* MoSTe on GeBi2Te4: HSE06 with r2SCAN's spin-orbit shift (remark: unreliable, as it has next to no gap) computed energy gap of MoSTe 1.49 eV
* CdS(10$\bar{1}$0) [P6$_3$mc] on top of Ba$_2$ZnN$_2$(110) [I4/mmm], lattice match 3: r2SCAN+rVV10 with HSE06 band edges valence band offset (CdS relative to Ba$_2$ZnN$_2$) -1.40 eV, conduction band offset (CdS relative to Ba$_2$ZnN$_2$) -0.391 eV
* LaPb$_3$(100) [Pm$\bar{3}$m] deposited on SrZrN$_2$(10$\bar{1}$4) [R$\bar{3}$m]: r2SCAN+rVV10 shortest interatomic distance across the interface 2.49 angstrom, interface dipole potential step ΔV 1.10 eV
* Hf$_3$Mg/a-ZrO$_2$: r2SCAN (remark: a learned potential made the glass) work function of the separated electrode 3.52 eV, unrelaxed work of separation 3.71 J/m^2
* Cs$_2$Se$_3$(010) [Cmc2$_1$] on top of AlInAs$_2$(001) [P$\bar{4}$m2] [zincblende (100)]: r2SCAN+rVV10 with HSE06 band edges valence band offset (Cs$_2$Se$_3$ relative to AlInAs$_2$) -1.30 eV, conduction band offset (Cs$_2$Se$_3$ relative to AlInAs$_2$) -1.06 eV
* LiPd(10$\bar{1}$0) [P$\bar{6}$m2] deposited on ZnCN$_2$(110) [I$\bar{4}$2d]: r2SCAN+rVV10 shortest interatomic distance across the interface 2.01 angstrom, interface dipole potential step ΔV -0.591 eV
* Sr2PdSn6 (space group Cmce): PBEsol formation energy per atom -0.5 eV per atom
* P4/nmm BiOBr(001) on F-43m GaAs(110), fit 2: r2SCAN+rVV10 with HSE06 band edges valence band offset (BiOBr relative to GaAs) -2.75 eV, conduction band offset (BiOBr relative to GaAs) -1.26 eV
* Pnma PtSi(100) on Fm-3m BaF2(110): r2SCAN+rVV10 shortest interatomic distance across the interface 1.69 angstrom, interface dipole potential step ΔV 2.47 eV
* interface of Ge with Zn$_{0.875}$Mg$_{0.125}$S$_{0.125}$Se$_{0.875}$, strained to GaAs (110): HSE06+SOC valence band offset (Ge relative to Zn$_{0.875}$Mg$_{0.125}$S$_{0.125}$Se$_{0.875}$) 1.70 eV, computed energy gap of Ge 0.711 eV, computed energy gap of Zn$_{0.875}$Mg$_{0.125}$S$_{0.125}$Se$_{0.875}$ 2.49 eV
* monolayer SnS on NbS2: r2SCAN+rVV10 with HSE06 band edges (remark: this method failed a lab check: a barrier's change between two contacts, against spectra) electron injection barrier 1.89 eV, hole injection barrier 0.244 eV
* ZrN(100) [Fm$\bar{3}$m]/Ca$_2$SnO$_4$(101) [Pbam] contact: r2SCAN+rVV10 with HSE06 band edges (remark: this method failed a lab check: a barrier's change between two metals on one substrate) electron injection barrier 0.909 eV, hole injection barrier 3.57 eV
* Se(10$\bar{1}$0) [P3$_1$21] deposited on InP(111)A [F$\bar{4}$3m], lattice match 2: r2SCAN+rVV10 ideal work of separation (W$_{sep}$) 0.883 J/m^2, shortest interatomic distance across the interface 2.22 angstrom, interface dipole potential step ΔV -0.0616 eV
* BiAl0.75Sc0.25O3/LaAlO3 on Sr0.5Pb0.5Ti0.75Ge0.25O3(001): a dielectric-dependent hybrid+SOC (remark: this method failed a lab check: barrier for electrons) conduction band offset (LaAlO$_3$ relative to BiAl$_{0.75}$Sc$_{0.25}$O$_3$) 1.54 eV
* CdSiAs$_2$(101) [I$\bar{4}$2d] deposited on PdSe$_2$(001) [Pbca]: r2SCAN+rVV10 ideal work of separation (W$_{sep}$) 0.361 J/m^2, shortest interatomic distance across the interface 2.59 angstrom, interface dipole potential step ΔV -0.281 eV
* Nb$_2$Se$_3$(10$\bar{1}$) [P2$_1$/m] deposited on BaF$_2$(110) [Fm$\bar{3}$m]: r2SCAN+rVV10 shortest interatomic distance across the interface 2.08 angstrom, interface dipole potential step ΔV 1.19 eV
* Pm-3n W(110) on P-4m2 CdZnTe2(112) [zincblende (110)]: r2SCAN+rVV10 with HSE06 band edges (remark: this method failed a lab check: a barrier's change between two metals on one substrate) electron injection barrier 0.692 eV, hole injection barrier 0.837 eV
* bilayer with YOBr on top of SnS: r2SCAN+rVV10 with HSE06 band edges (remark: this method failed a lab check: barrier for holes) valence band offset (SnS relative to YOBr) 3.01 eV
* TaRu(111) [P4/mmm] deposited on BaCu$_2$S$_2$(100) [Pnma]: r2SCAN+rVV10 shortest interatomic distance across the interface 2.34 angstrom, interface dipole potential step ΔV 0.348 eV
* P63/mmc Ru(0001) on P212121 Ag2GeO3(010): r2SCAN+rVV10 (remark: this method failed a lab check: work of separation) ideal work of separation (W$_{sep}$) 2.12 J/m^2
* P-1 In4Sn3O12(01-1) on P42/mnm MgF2(110): r2SCAN+rVV10 ideal work of separation (W$_{sep}$) 0.917 J/m^2, shortest interatomic distance across the interface 2.04 angstrom, interface dipole potential step ΔV -0.518 eV
* bilayer with LaOI on top of GaTe: r2SCAN+rVV10 with HSE06 band edges (remark: this method failed a lab check: barrier for holes) valence band offset (GaTe relative to LaOI) 1.37 eV
* P4/mmm MnIr(101) on Im-3m W(110), fit 2: r2SCAN+rVV10 ideal work of separation (W$_{sep}$) 5.51 J/m^2, shortest interatomic distance across the interface 2.47 angstrom, contact potential difference Φ(MnIr) − Φ(W) -0.0780 eV
* Cmcm ScSi(010) on R-3c Cr2O3(10-11): r2SCAN+rVV10 (remark: this method failed a lab check: work of separation) ideal work of separation (W$_{sep}$) 2.24 J/m^2